Calculated properties

We ran DFT-HSE06 on H_i near the a-Al2O3/bixbyite In2O3(001) interface (depth of 0.6 Å in amorphous Al2O3 from interface 2, 1 O neighbor(s) in charge state +1, 2 Al neighbor(s) in charge state -1) (remark: one site in one model; a metastable level; its depth differs with its charge; this method missed its lab check) and found that its transition level above valence band of bixbyite In2O3 (0/-1) is 2.22 eV, its transition level below conduction band of bixbyite In2O3 (0/-1) is 0.39 eV, its transition level above valence band of amorphous Al2O3 (0/-1) is 1.77 eV and its transition level below conduction band of amorphous Al2O3 (0/-1) is 3.67 eV.

When a C atom (in C2H5Zn; bonded to 3 H and C) of the adsorbed product of the step ZnEt2 → ZnEt* + Et* on pristine Pt(111) (adsorbed at a surface density of 0.94 × 10¹⁴ per cm²) is calculated with r²SCAN+rVV10 (remark: the program warned about the relaxation's electronic state; the product may have lower forms), the shortest bond length C-H is 1.09 Å, the longest bond length C-H is 1.10 Å, the bond length C-C is 1.52 Å and the height above the adsorbate-free surface's top heavy atom is 3.9 Å.

When the reaction Ti(N(CH3)2)2Cl2* → Ti(N(CH3)2)2Cl* + Cl* on Al-terminated Al3Ti(110) precovered with 2.9 N(CH3)2 per nm² (A = 1.4 nm²) is calculated with harmonic transition-state theory on rev-vdW-DF2 (remark: this method missed its lab check on clean surfaces' barriers; the barrier may be too high, as the path starts above the reactants' lowest state; the program warned about an electronic state; the layer rearranges into a higher form than its reference, and a lower one may exist; may be too fast, as any rise to the separated fragments isn't counted), the log10 of the reaction probability per collision from the gas (300 °C, if the layer doesn't block it) is -10.0.

We ran transition-state theory on r²SCAN+rVV10 on a single Ti adatom on Al(100) (remark: this method missed its lab check on barriers; functionals disagree on its spin) and found that its rate per path of hopping in the easiest direction (25 °C) is 0.10 s⁻¹, its rate per path of hopping in the easiest direction (100 °C) is 56 s⁻¹, its rate per path of hopping in the easiest direction (250 °C) is 73000 s⁻¹ and its rate per path of hopping in the easiest direction (400 °C) is 3.9e+06 s⁻¹.

We ran DFT (LDA) on an α-In2Se3-type monolayer of In2SeTe2 (Te-In-Se-In-Te from the bottom) (in a form with sixfold metals and the middle anion off-centre, on the polar form's lattice) (remark: not checked against measurements; the gap closes away from the polar form, so it's sensitive to the k-mesh) and found that its energy relative to the polar form is 99.80 meV per 5-atom cell.

When a Ga atom (with a share of the trapped electrons; neighbours O at 1.87, 1.90 and 1.93 Å; nearest metal Ga at 2.71 Å; 1.58 Å from the defect) at an O vacancy (charge 0; the missing O was bonded to 2 Ga and 1 Zn; nearest metals Ga at 1.2 Å, Ga at 1.6 Å, Zn at 2.1 Å, Zn at 2.8 Å and Ga at 3.2 Å) in amorphous Ga-Zn-O with Ga:Zn = 1:1 is calculated with r²SCAN ΔSCF (remark: not checked against measurements; a learned potential made the glass), the core-level Ga 2p binding-energy shift (relative to its element's mean in the defect-free film) is -0.19 eV.

When one Cd atom on a substrate-free 1H-MoTe2 single layer with an isolated Te vacancy in the upper atomic plane of Te is calculated with r²SCAN+rVV10 (remark: not checked against measurements; assumes that the spin changes freely), the barrier to pass through the sheet from where it lands (from above) is 3.37 eV and the barrier to pass through the sheet from where it lands (from below) is 2.10 eV.

We ran ωB97M-V/SMD//B3LYP-D4 on the aqueous Si-O bond scission in Si(NH2)2(OH)-OSiH3, a silicon oxynitride cluster, by 2 HF (associative reaction path, 1 M etchant as a preformed complex, 3 added explicit waters) (remark: this method missed its lab check; probably overstates the barrier, as another protonated group would leave first) and found that its gas-phase electronic part of the Gibbs energy barrier at 25 °C is 130.0 kJ/mol, its continuum solvation part of the Gibbs energy barrier at 25 °C is -40.4 kJ/mol, its zero-point part of the Gibbs energy barrier at 25 °C is -3.4 kJ/mol, its thermal enthalpy part of the Gibbs energy barrier at 25 °C is -0.8 kJ/mol and its entropic (-TΔS) part of the Gibbs energy barrier at 25 °C is 1.1 kJ/mol.

When the third intermediate in the aqueous cleavage of the Si-N bond of Si(NH2)2(OH)-NH2 (a cluster model of silicon nitride) by acid hydrolysis with H3O⁺ (3 further explicit waters, etchant at 1 mol/L, associative path; at this point: adduct) is calculated with ωB97M-V/SMD//B3LYP-D4, the Si-N Wiberg bond order (bond to the leaving group) is 0.46, the intrinsic atomic orbital charge on the central Si is 1.80 e and the intrinsic atomic orbital charge on the leaving N is -0.77 e.

We ran harmonic transition-state theory on optB88-vdW//rev-vdW-DF2 on the reaction Al(CH3)3I* + Cu* → Al(CH3)2I* + Cu(CH3)* on Cu(111) (remark: the same calculation in rev-vdW-DF2 missed its lab check on barriers; the path may rise further; only an estimate, as no saddle converged) and found that its log10 of the backward rate constant in s⁻¹ (300 °C, per site at unit coverages) is 2.6.

When an Al–F defect pair (Al_Ga–F_i) in InGaZnO4 (indium gallium zinc oxide) (P2/m) (cation-ordered cell, M = 3 μB at charge +2, M = 2 μB at charge +1) is calculated with DD-r²SCAN (remark: the same atoms are lower as another defect; from an extrapolated curve; such values missed their lab check), the relaxation energy (charge +2, from the geometry of charge +1) is 1.14 eV and the Huang Rhys factor (charge +2, from the geometry of charge +1) is 40.

When the etch reaction SnF4(s) + 3 NH3(g) → SnF(NH2)3(g) + 3 HF(g) of SnF4 bulk (I4/mmm) is calculated with HSE06-D3(BJ)//r²SCAN+rVV10 (remark: only r2SCAN+rVV10 has a lab check's verdict), the overall reaction energy per atom removed is 2.93 eV.

We ran DFT-PBEsol on Ir segregant at the coincidence interface between Cu(111) and β-Si3N4(0001) (1 solute per 0.50 nm², 9:1 surface unit cell match, twist angle 0°, Si3N4 strain -0.3% and -0.3%) (remark: not checked against measurements; an idealized interface, with no sites tried inside the Si3N4) and found that its segregation energy from a substitutional site in bulk Cu (negative if bound) (most stable site) is -0.30 eV.

We ran DFT-HSE06 on Os on the Al site in wurtzite AlN (P63mc) (charge 0, spin 1/2, about Cs symmetry, nucleus: Al with 4 N at 1.89 to 1.92 Å, 3.3 Å from the atom with the most spin, mean of 2 alike) and found that its quadrupole coupling eQVzz/h of ²⁷Al is 3.35 MHz, its field-gradient asymmetry η is 0.33, its net spin on the atom (in its Voronoi cell) is 0.002 electrons and its net p spin on the atom (in its PAW sphere) is 0.001 electrons.

We ran DFT-r2SCAN on ZnSe:N (F-43m, N_N = 3.4×10²⁰ cm⁻³, 1.56% of Se sites) (neutral impurities periodically arranged on sites of -43m symmetry, cell dimensions from r2SCAN for the undoped crystal) (remark: not checked against measurements) and found that its mean nearest-neighbor distance of N is 1.969 Å, its displacement of N from the lattice site is 0.00 Å and its mean nearest-neighbor distance of the replaced atom in the undoped host is 2.454 Å.

We ran r²SCAN+rVV10 on the band of the antisymmetric Si-C stretch of CH3 bonded to Si (mixed with the rock of CH3 bonded to Si; one mode per cell) at the reacting site after the step SiMe3(NMe2) → SiMe3* + NMe2* on clean Ge(100)-p(2×2) with buckled dimers (simulation cell of 1.3 nm²) (remark: not checked against measurements; the product may have lower forms) and found that its infrared intensity (per cell, field normal to the surface) is 0.1 km/mol.